DFT results

crystal & space group & case & functional & remark & result \\
\hline
Ba$_2$SbBr & P4/mmm & - & HSE06 & doubtful: it includes the strain energy of another functional's geometry & E$_{form}$ -1.7 eV/atom \\
YGaN$_2$ & I$\bar{4}$2d & - & HSE12 & - & computed smallest direct gap 3.965 eV \\
Sr$_2$HfZrP$_4$ & P2/m & - & HSE06 & - & computed band gap 0.0 eV \\
K2NiF4-type Ca$_2$SiO$_4$ & - & uniaxial strain ε = +2.4% along [110] & PBEsol & without LO-TO splitting & maximum zone-center phonon frequency (no LO-TO splitting) 706 cm^-1 \\
ScCuSi & P6$_3$/mmc & +1.6% equibiaxial strain in (0001), other strain components zero & r²SCAN & - & wavenumber of the lowest-lying optical phonon at the Brillouin zone centre (negative if imaginary) -151.3 cm^-1 \\
CdHgZn3S5 & Imm2 & - & r²SCAN & - & density ρ 5.090 g/cc; ⟨d$_{NN}$⟩ 2.385 Å; lattice parameter a 3.926 Å; lattice parameter b 3.926 Å; lattice parameter c 28.34 Å; avg. NN distance at the S site (4 neighbors) 2.424 Å \\
Rb$_2$Au$_2$SeS & Amm2 & - & r2SCAN+D3(BJ)-ATM+SOC & - & volume 31 Å³/atom \\
Ra$_4$TeSeF$_4$ & Cmmm & - & PBEsol & - & total (electronic + ionic) dielectric constant 14 \\
Cd3In3P3Se2S & Cm & at 0.5 GPa & r²SCAN & - & volume 26 Å³/atom \\
Mo$_3$Au$_2$ & I4/mmm & - & r2SCAN+SOC & - & volume 16 Å³/atom \\
Na4Mg2Zn2Sb3As & Fmm2 & - & r²SCAN & doubtful & electron effective mass m* 0.11 m_e \\
CdZn$_2$S$_3$ & Cc & P = 8 GPa & r²SCAN & - & volume 19 Å³/atom \\
BaSrBeAs$_2$ & Cmc2$_1$ & - & PBEsol & - & E$_{form}$ -0.9 eV/atom \\
LiZn$_2$GaS$_4$ & I$\bar{4}$2m & P = 5 GPa & r²SCAN & - & ΔV/V -6.603 % \\
Ca$_2$HfZrSbP$_3$ & Pm & - & PET-MAD-S 1.6 (machine-learned potential) & - & E$_{form}$ -1.3 eV/atom \\
NiPtAl$_2$ & P4/mmm & constrained to the RuPtAl$_2$ lattice & WC & - & total magnetic moment per atom 0.0 μB per atom \\
Sr$_8$IrRu$_3$ & Pm$\bar{3}$m & - & PET-OMat-S (machine-learned potential) & - & shear modulus (VRH average) 15.16 GPa; polycrystalline Young's modulus (Hill) 39.18 GPa; max. Γ phonon freq. (computed cell) 147.6 cm^-1; Poisson's ratio from the Hill-averaged bulk and shear moduli 0.292; longitudinal wave velocity of the polycrystalline aggregate 3.169 km s⁻¹; polycrystalline shear wave velocity 1.716 km s⁻¹ \\
Ni2PdS4 & Cmmm & at 12 GPa & MS1 & - & electronic density of states near the Fermi level (within about 0.2 eV) 0.467 states/eV per atom \\
HgZn$_3$Se$_3$Te & P3m1 & - & PBEsol & - & volume 25 Å³/atom \\
Cs$_2$MgPbSeS$_3$ & Cm & - & PBEsol & - & longitudinal wave velocity of the polycrystalline aggregate 2.842 km s⁻¹; polycrystalline shear wave velocity 1.580 km s⁻¹; Debye temperature from elastic constants 168.4 K \\
As2 Cs2 S1 Se4 Te1 & P1, triclinic & - & HSE06 & doubtful: it relaxed to a cell whose proportions differ from the given one's by over 8% & volume 37 Å³/atom \\
Y$_2$ZrC$_2$N & C2/m & - & r²SCAN & - & mean separation ⟨d⟩ between nitrogen and its 6 closest neighbors 2.424 Å; mean separation ⟨d⟩ between carbon and its 6 closest neighbors 2.464 Å \\
Zn$_4$Se$_2$STe & Pm & - & r2SCAN+D4 & doubtful: it includes the strain energy of another functional's geometry & E$_{form}$ -0.8 eV/atom \\
Na$_2$HfO$_3$ & C2/c & - & r²SCAN & without LO-TO splitting & maximum zone-center phonon frequency (no LO-TO splitting) 722 cm^-1 \\